Task: estimate the GGA-PBEsol result for the (110) surface of fluorite-type CoSi2 (5.6 Å slab).
Answer: electronic DOS in a window of about ±0.2 eV centered on the Fermi energy 0.496 states/eV per atom

Q: What does PW91 give for the (001) surface of Cu2Sb-type MnAlGe (5.8 Å slab) (remark: doubtful)?
A: The electronic DOS in a window of about ±0.2 eV centered on the Fermi energy is 0.418 states/eV per atom and the spin polarisation in the vicinity of the Fermi level is 25.06 %.

Q: What does GGA-PBEsol give for SnSiGe2 [P3m1, no. 156] (remark: doubtful)?
A: The electronic DOS in a window of about ±0.2 eV centered on the Fermi energy is 0.089 states/eV per atom.

Q: What does GGA-PBE give for the (001) surface of alpha-Sr2VO4 [I4/mmm, no. 139] (6.4 Å slab)?
A: The electronic DOS in a window of about ±0.2 eV centered on the Fermi energy is 0.408 states/eV per atom, the spin polarisation in the vicinity of the Fermi level is 84.40 % and the maximum spin magnetic moment on a single atom is 0.570 Bohr magnetons.

Task: estimate the SCC-DFTB (tight binding) result for the (11-20) surface of hcp Ag [P63/mmc] (7.3 Å film).
Answer: electronic DOS in a window of about ±0.2 eV centered on the Fermi energy 0.311 states/eV per atom

Q: What does GGA-PBEsol give for MnP-type PtSi?
A: The electronic DOS in a window of about ±0.2 eV centered on the Fermi energy is 0.234 states/eV per atom.

Q: What does GGA-PBE give for TiReSi [P-62m, no. 189]?
A: The electronic DOS in a window of about ±0.2 eV centered on the Fermi energy is 0.237 states/eV per atom.

Q: What does revPBE give for the (001) surface of NiAl4 [I4/m] (9.7 Å film)?
A: The electronic DOS in a window of about ±0.2 eV centered on the Fermi energy is 0.326 states/eV per atom.

Task: estimate the GGA-PBE result for Pd3PtTe4 [P-3m1, no. 164].
Answer: electronic DOS in a window of about ±0.2 eV centered on the Fermi energy 0.499 states/eV per atom

Task: estimate the r²SCAN result for a (111) film of Fe (about 7 Å thick, with Ru for the outermost Fe).
Answer: electronic DOS in a window of about ±0.2 eV centered on the Fermi energy 0.961 states/eV per atom, spin polarisation in the vicinity of the Fermi level 10.71 % and maximum spin magnetic moment on a single atom 2.825 Bohr magnetons

Q: What does GGA-PBE give for the (100) surface of InBi [P4/nmm] (7.3 Å film) (remark: doubtful)?
A: The electronic DOS in a window of about ±0.2 eV centered on the Fermi energy is 0.483 states/eV per atom.

Task: estimate the GGA-PBE result for the (11-20) surface of Ti2CN [R-3m, no. 166] (4.5 Å slab).
Answer: electronic DOS in a window of about ±0.2 eV centered on the Fermi energy 0.414 states/eV per atom

Task: estimate the r2SCAN+D3(BJ) result for a thin film exposing the (110) face of Cs (thickness ≈ 8 Å).
Answer: electronic DOS in a window of about ±0.2 eV centered on the Fermi energy 1.092 states/eV per atom

Q: What does PBE+D3(BJ) give for a nanosheet of Y2C2IBr [Cm, no. 8] (2L)?
A: The electronic DOS in a window of about ±0.2 eV centered on the Fermi energy is 0.281 states/eV per atom.

Task: estimate the GGA-PBEsol result for the (010) surface of IrPtSi2 [P2_1/m, no. 11] (7.1 Å slab).
Answer: electronic DOS in a window of about ±0.2 eV centered on the Fermi energy 0.451 states/eV per atom

Task: estimate the optB88-vdW result for a nanosheet of GeSe2 [P-3m1, no. 164] (1 ML).
Answer: electronic DOS in a window of about ±0.2 eV centered on the Fermi energy 0.315 states/eV per atom

Task: estimate the GGA-PBE result for NbC [P63/mmc].
Answer: electronic DOS in a window of about ±0.2 eV centered on the Fermi energy 0.460 states/eV per atom and average Fermi velocity 5.073 10⁵ m/s

Task: estimate the GGA-PBEsol result for the (10-10) surface of HfCoGa [P-62m, no. 189] (17.9 Å slab).
Answer: electronic DOS in a window of about ±0.2 eV centered on the Fermi energy 0.752 states/eV per atom

Q: What does PBE+D3(BJ) give for a nanosheet of YCl [R-3m, no. 166] (3L)?
A: The electronic DOS in a window of about ±0.2 eV centered on the Fermi energy is 1.596 states/eV per atom.

Q: What does GGA-PBEsol give for the (110) surface of rock-salt ZrN [Fm-3m] (9.7 Å film)?
A: The electronic DOS in a window of about ±0.2 eV centered on the Fermi energy is 0.347 states/eV per atom.

Q: What does GGA-PBEsol give for SnGeSb2 [R3m, no. 160]?
A: The electronic DOS in a window of about ±0.2 eV centered on the Fermi energy is 0.360 states/eV per atom.

Task: estimate the AM05 result for Ti [Fm-3m].
Answer: electronic DOS in a window of about ±0.2 eV centered on the Fermi energy 1.649 states/eV per atom and average Fermi velocity 3.543 10⁵ m/s

Q: What does GGA-PBEsol give for the (11-20) surface of TaNbC2 [P-6m2, no. 187] (3.7 Å slab)?
A: The electronic DOS in a window of about ±0.2 eV centered on the Fermi energy is 0.326 states/eV per atom.

Task: estimate the optB88-vdW result for the (100) surface of Si2CGe [P-4m2, no. 115] (8.7 Å slab).
Answer: electronic DOS in a window of about ±0.2 eV centered on the Fermi energy 0.203 states/eV per atom